Calculations on an O atom (bonded to 1 In, 1 Ga and 1 Zn; 2.80 Å from the defect) at interstitial H (charge -1; as H on metal; nearest metals Zn at 1.6 Å, Zn at 1.7 Å, Ga at 2.5 Å, Ga at 2.8 Å and In at 3.5 Å) in non-crystalline InGaZnO4 with DFT-r2SCAN (remark: not checked against measurements; a learned potential made the glass; usually not the lowest form at this charge; includes a lasting rearrangement of the glass; without the cell's charged background, about 0.2 eV higher per unit of positive charge; with the core hole its sign may differ) yield an O 1s XPS binding energy shift (initial-state approximation) referenced to the mean of all O sites in the defect-free film of -0.41 eV and an O 1s binding energy shift in the initial-state approximation, relative to the same atom without the defect of -0.11 eV.